Calculated properties

crystal; space group; case; method; remark; result
Zr3C2N; -; (10-10) film, about 8 Å thick ({211} on the underlying cubic axes), with Si for the outermost C; HSE06; -; calculated bandgap energy 0.0 eV
LaIrH6; R-3m; Hf substituting for La, 1 in 4; PBEsol; doubtful; "total spin magnetic moment of the cell 0.499 Bohr magnetons; highest spin magnetic moment among all atomic sites 0.218 Bohr magnetons"
CuAu3Ag6; C2; -; GAM; doubtful: it includes the strain energy of another functional's geometry; E_f 0.0 eV/atom
Ti3Pt2PdZnIn2; Amm2; neutral C in an interstitial position, 27-atom cell; r2SCAN+D3(BJ)-ATM+SOC; -; density of electronic states g(E) within roughly 0.4 eV on either side of the Fermi level 0.580 states/eV per atom